First-principles data

Within DFT (r2SCAN), N on a lattice site neighboring Al on a lattice site in Si (μ_tot(q = 0) = 0 μB, μ_tot(q = -1) = 1 μB) is found to have a mass-weighted displacement ΔQ between the charge states (0/-1) of 4.45 amu^½ Å and a largest displacement of an atom between the charge states (0/-1) of 0.57 Å.